DFT results

tetragonal RhNiAg₂ [P4/mmm]
functional: DFT (PBEsol)
remark: without LO-TO splitting
top optical phonon: 234 cm-1

trigonal TiMoN [P3m1]
functional: PET-OMat-S (machine-learned potential)
shear modulus (Hill average): 103.0 GPa
Young's modulus (Hill average): 268.0 GPa
elastic constant C11: 412.2 GPa
elastic constant C12: 106.8 GPa
elastic constant C13: 147.8 GPa
elastic constant C33: 384.6 GPa